BaSr, (10-10) film, thickness ~11 Å, Cs replacing the outermost Ba atoms; HSEsol; density of states within about 0.2 eV of the Fermi level: 1.230 states/eV per atom